First-principles data

r2SCAN gives tetragonal Ti$_3$Pd$_7$ (P4/mmm, no. 123) a volume per atom of 15.2 Å³ per atom.
r2SCAN gives the (11-20) surface of ThCd3 (P63/mmc) a work function φ of 3.97 eV.
r²SCAN+rVV10 gives tetragonal Nb$_2$Se (P4/nmm, no. 129) an area-weighted mean surface energy from the Wulff construction of 0.636 J m⁻², a fraction of the Wulff shape covered by the predominant {hkl} family of 70 %, a flatness of the equilibrium crystal shape of 5.37, an elongation of the Wulff shape of 1, a Wulff crystal sphericity of 0.61 and an energy of formation of a 5 nm nanocrystal of -0.481 eV atom⁻¹.
r2SCAN gives rhombohedral Bi$_2$FeGaO$_6$ (R3, no. 146) a mass per unit volume of 8.59 g/cc, a decomposition energy ΔE$_d$ (compound minus competing phases) of 41 meV/atom and a cohesion energy of 4.44 eV atom⁻¹.
r2SCAN predicts that hexagonal BiScO$_2$ (P6$_3$/mmc, no. 194) has an elongation of the Wulff shape of 1.16, a flatness of the equilibrium crystal shape of 1, a fraction of the Wulff shape covered by the predominant {hkl} family of 37 %, an area-weighted mean surface energy from the Wulff construction of 0.78 J m⁻², an energy of formation of a 5 nm nanocrystal of -2.446 eV atom⁻¹ and a Wulff crystal sphericity of 0.95.
r2SCAN predicts that the tetragonal ZrTi$_2$Ga$_4$(101) surface (I4/mmm, no. 139) has a r²SCAN ΔE$_{ads}$(Cl) of -1.717 eV.
r²SCAN+rVV10, against HSE06's band edges gives P in an interstitial position in hexagonal zinc telluride (P6$_4$22, no. 181) a donor level below the CBM of 0.91 eV, an acceptor ionization energy of 0.52 eV and a depth ΔE of the deepest defect level from the closer of E$_c$ and E$_v$ of 0.52 eV.
HSE06 predicts that tetragonal In$_2$SnTe (I$\bar{4}$2d, no. 122) has a theoretical energy band gap of 0.23 eV.
r2SCAN gives the (01-12) surface of Sr2Rh3Ge (R-3m) a work function φ of 3.08 eV.
r2SCAN predicts that interstitial Ni in GeSi7 (P-43m) has an interstitial nickel binding energy of -0.76 eV, a change in cell volume induced by one extra nickel atom of 4.7 Å3 and a change in total magnetic moment of the cell on adding one Ni atom of 0.00 μB.
r2SCAN predicts that monoclinic Au(SO$_2$)(AsF$_6$) (P2$_1$/c, no. 14) has an E$_f$ of -1.65 eV atom⁻¹.
RPBE gives the orthorhombic CoIr$_2$(110) surface (Immm, no. 71) an E$_{ads}$(H) from RPBE of -0.38 eV, an E$_{ads}$(S) from RPBE of -1.78 eV and a RPBE adsorption energy difference E$_{ads}$(H) − E$_{ads}$(S) of 1.40 eV.
HSEsol gives orthorhombic ordered Hg$_{0.25}$Cd$_{0.75}$O (Pmn2$_1$, no. 31) a magnetization M of 0.00 Bohr magnetons per atom.
r²SCAN+rVV10 predicts that the (001) surface of LiRhGe4 (I4/mcm) has a surface formation energy of 0.92 J m⁻².
HSE06 gives orthorhombic BaCdAl$_4$O$_8$ (Imm2, no. 44) an E$_f$ of -2.85 eV atom⁻¹.
PBEsol predicts that N in an interstitial position in tetragonal Nb$_3$B$_2$ (P4/mbm, no. 127) has an interstitial nitrogen binding energy of 0.32 eV, a change in cell volume induced by one extra nitrogen atom of 7.8 Å3 and a change in total magnetic moment of the cell on adding one N atom of 0.00 μB.
r²SCAN+rVV10 predicts that tetragonal Mn$_2$Al (I4/mmm, no. 139) has a theoretical energy band gap of 0.00 eV.
r2SCAN predicts that Rh2SnGe (P21/c) has a volume per atom of 16.8 Å³ per atom.
r2SCAN gives orthorhombic Sc$_3$Zr$_2$In$_3$ (Immm, no. 71) an E$_f$ of -0.43 eV atom⁻¹.
HSE06 with spin-orbit coupling predicts that Ge2TeSe (Pm) has an overall single-axis fraction of the CBM spin texture (HSE06) of 82 %, a valley splitting Δ$_v$ of the valence band edge at the HSE06 level of 0.000 meV and a difference between the minimum direct gap and the fundamental gap (HSE06+SOC) of 0.02 eV.
r2SCAN predicts that full-Heusler Ru$_2$VGe has a G of 120 GPa and a Young's modulus of elasticity of 311 GPa.
r²SCAN+rVV10 gives orthorhombic cobalt phosphoselenide (Pbca, no. 61) a volume per atom of 14.6 Å³ per atom.
r2SCAN gives monoclinic Hf$_2$TiN$_2$ (C2/m, no. 12) a G of 133 GPa and a Young's modulus of elasticity of 331 GPa.
r2SCAN predicts that Np2Ni3Si (P63/mmc) has a mass per unit volume of 12.38 g/cc, a decomposition energy ΔE$_d$ (compound minus competing phases) of -18 meV/atom, a cohesion energy of 5.06 eV atom⁻¹ and a density of states at the Fermi level of 1.01 per eV per atom.